We ran TPSS on Ca2 Cd1 Pt2 (space group Immm, #71) and found that its N(E) within ~0.2 eV of E_F is 0.411 states/eV per atom.
When Ca2 Pt3 Rh1 (space group R3̄m, #166) (shear strain of +6.75% between the [11̄00] and [0001] directions) is calculated with r2SCAN, the N(E) within ~0.2 eV of E_F is 0.392 states/eV per atom, the strain energy is 17.26 meV/atom and the σ_shear is 4.457 GPa.
We ran r2SCAN on TiMoSi (space group Fmmm) and found that its N(E) within ~0.2 eV of E_F is 0.788 states/eV per atom, its free-carrier plasma energy averaged over all directions is 3.578 eV and its ρ_0λ averaged over transport directions is 13.04 10⁻¹⁶ Ω m².
We ran r2SCAN on Sn1 Ti2 (space group I4/mmm, #139) (shear strain of +2.4% between the [001] and [100] directions) and found that its N(E) within ~0.2 eV of E_F is 1.079 states/eV per atom, its Fermi velocity averaged over the Fermi surface is 1.884 10⁵ m/s, its strain energy is 3.130 meV/atom and its σ_shear is 2.293 GPa.
When N2 Se1 Ti2 (space group P3̄m1, #164) (with the lattice vectors of Hf₂N₂Se) is calculated with AM05, the N(E) within ~0.2 eV of E_F is 0.252 states/eV per atom.
We ran PBEsol on Ca2PdAu (space group Fm-3m) (-1% biaxial strain in the (110) plane) and found that its N(E) within ~0.2 eV of E_F is 0.468 states/eV per atom, its Fermi velocity averaged over the Fermi surface is 6.840 10⁵ m/s, its strain energy is 1.435 meV/atom and its mean biaxial stress (tension positive) is -1.051 GPa.
When Hg2 Pb2 S3 Se1 (space group R3̄m, #166) is calculated with LDA, the N(E) within ~0.2 eV of E_F is 0.118 states/eV per atom.
We ran vdW-DF-cx on C1 N3 Nb2 Ta2 (space group Pmm2, #25) and found that its N(E) within ~0.2 eV of E_F is 0.414 states/eV per atom.
When O5 Os2 (space group C2/m, #12) is calculated with rSCAN, the N(E) within ~0.2 eV of E_F is 0.320 states/eV per atom.
When Ag1 Al2 Ni1 Ti2 (space group P6̄m2, #187) is calculated with HSE03, the N(E) within ~0.2 eV of E_F is 0.702 states/eV per atom.
We ran r²SCAN+rVV10 on ScHfRuPt (space group F-43m) and found that its N(E) within ~0.2 eV of E_F is 0.673 states/eV per atom and its Fermi velocity averaged over the Fermi surface is 4.843 10⁵ m/s.
When Au3 Ca2 Ga1 (space group Cm, #8) is calculated with r²SCAN+SOC, the N(E) within ~0.2 eV of E_F is 0.517 states/eV per atom.
When Cu1 Ni2 Sn1 (space group I4̄m2, #119) is calculated with HSE06, the N(E) within ~0.2 eV of E_F is 0.380 states/eV per atom and the Fermi velocity averaged over the Fermi surface is 8.490 10⁵ m/s.
We ran optB88-vdW on Ba1 Ca2 Cu1 La1 (space group P4/mmm, #123) and found that its N(E) within ~0.2 eV of E_F is 1.211 states/eV per atom.
We ran LDA on Al1 Ga1 La1 Mn2 Si1 (space group P4mm, #99) and found that its N(E) within ~0.2 eV of E_F is 0.742 states/eV per atom, its spin polarization near the Fermi level is -62.47 % and its highest spin magnetic moment among all atomic sites is 0.637 μ_B.
When Ga1 Ge3 Ni4 (space group Im3̄m, #229) is calculated with r2SCAN, the N(E) within ~0.2 eV of E_F is 0.377 states/eV per atom.
When C1 Ge1 Si2 (space group Fmm2, #42) (-1.6% [001] uniaxial strain) is calculated with SCAN+rVV10, the N(E) within ~0.2 eV of E_F is 0.031 states/eV per atom, the strain energy is 2.345 meV/atom and the σ (uniaxial, tension positive) is -2.869 GPa.
When LaRhSi3 (space group I4mm) is calculated with r2SCAN, the N(E) within ~0.2 eV of E_F is 0.339 states/eV per atom.
When Si6 V2 W1 (space group C222, #21) is calculated with r2SCAN, the N(E) within ~0.2 eV of E_F is 0.434 states/eV per atom.
We ran HSE06 on TiRu2IrAl2 (space group Cmmm) and found that its N(E) within ~0.2 eV of E_F is 0.218 states/eV per atom, its Hill shear modulus is 136.3 GPa, its Hill-averaged Young's modulus is 344.4 GPa, its isotropic Poisson ratio (VRH) is 0.264, its polycrystalline longitudinal sound velocity is 6.474 km s⁻¹ and its transverse sound velocity v_t of the polycrystalline aggregate is 3.668 km s⁻¹.
We ran PBEsol on Hf2 Ru1 (space group P3̄m1, #164) and found that its N(E) within ~0.2 eV of E_F is 1.190 states/eV per atom.
We ran PBEsol on Ir1 Ru3 Sc2 (space group R3̄m, #166) and found that its N(E) within ~0.2 eV of E_F is 0.881 states/eV per atom, its Hill shear modulus is 67.88 GPa, its Hill-averaged Young's modulus is 184.3 GPa, its C11 is 314.0 GPa, its C12 is 179.8 GPa and its C13 is 159.8 GPa.
When Y3As2Bi (space group P-3m1) is calculated with PBEsol+U+SOC, the N(E) within ~0.2 eV of E_F is 0.254 states/eV per atom.
We ran r2SCAN on In3 Ir2 Mg3 Ru1 (space group P6̄2m, #189) and found that its N(E) within ~0.2 eV of E_F is 0.617 states/eV per atom.